First-principles data

crystal  functional  d_min(adatom–Te) at the lowest-energy adsorption site [Å]  height h at the preferred adsorption site, above the top atom of the clean surface [Å]  Bader charge in the most favourable adsorption site [e]  Hirshfeld spin moment (absolute value) of the adsorbed atom at its global-minimum adsorption site [Bohr magnetons]
lone gold adatom on monolayer MoTe2  r2SCAN+rVV10  2.85  2.00  -0.23  0.37